Ge substituting for Si in Ra2Si (Fm-3m) (1 in 8) was studied in PET-MAD-S 1.6+D3(BJ) (machine-learned potential), where its substitution energy E_sub equals -0.66 eV. Within DFT (PBEsol), B2 PtAl (Pm-3m) is found to have a bulk modulus of 203 GPa.